Calculated properties

Calculations on Ga$_2$Pt$_3$Sr (P6/mmm) with optB86b-vdW yield a density of states within about 0.2 eV of the Fermi level of 0.260 states/eV per atom. With EAM (force field), we obtain for Co$_2$CuTi$_3$ (P4/mmm) (+1.5% equibiaxial strain in (001)) (remark: without LO-TO splitting) a top optical phonon of 266 cm-1. Calculations on O$_{10}$Pb$_4$Zr$_3$ (I4/mmm) with r2SCAN yield a volume of 15 Å³/atom. Calculations on NbS$_2$ (R-3m) with optB86b-vdW yield a volume of 20 Å³/atom.